Calculated properties

| crystal | space group | functional | result |
|---|---|---|---|
| Zr2Cu2GeSiSb2 | P-4m2 | r2SCAN | volume 18.5 Å³/atom |
| La2ScLuO6 | Pm | PBEsol | electron effective mass 0.64 m_e |